Simulation summary

compound  system  method  remark  result
amorphous SiO<sub>2</sub> surface with an OH density of 4.1 nm⁻²  etch step (*O)3SiF + HF(g) → (*O)2SiF2 + *OH (HF breaking the Si-O back bond), initial bond lengths at one Si site: Si–F 1.59 Å, Si–O 1.60, 1.63, 1.63 Å, cell area 1.45 nm²  transition-state theory on HSE06-D3(BJ)//r2SCAN+rVV10  r2SCAN+rVV10 missed its lab check on barriers; one patch of a glass that a learned potential made; one site of one small amorphous model; the reference surface relaxed to a lower form; the surface is metastable, as it has a lower form  log10 of the reaction rate per free site (s⁻¹) from the gas at 1 Torr and 25 °C -9.1; log10 of the reaction rate per free site (s⁻¹) from the gas at 1 Torr and 250 °C -4.1; log10 of the reaction rate per free site (s⁻¹) from the gas at 1 Torr and 600 °C -1.3; log10 of the kinetic constant in s⁻¹ for the adsorbed molecule passing over the barrier at 25 °C -8.2; log10 of the kinetic constant in s⁻¹ for the adsorbed molecule passing over the barrier at 250 °C 0.5; log10 of the kinetic constant in s⁻¹ for the adsorbed molecule passing over the barrier at 600 °C 5.2
Cl-passivated Si(001)-2×1  reaction BH3(g) + Cl* → BH2* + HCl(g) (exchange with a surface group; the two bonds swap partners) at a surface Si atom, 2.36 nm² surface cell  transition-state theory on HSE06-D3(BJ)//r2SCAN+rVV10 with a CCSD(T) cluster correction  not checked against measurements  log10 of the reaction rate per free site (s⁻¹) from the gas phase at 1 Torr and 400 °C -12.1; log10 of the reaction rate per free site (s⁻¹) from the gas phase at 1 Torr and 600 °C -8.6; log10 of the reaction rate per free site (s⁻¹) from the gas phase at 1 Torr and 800 °C -6.4; log10 of the reaction rate per free site (s⁻¹) from the gas phase at 1 Torr and 1000 °C -4.8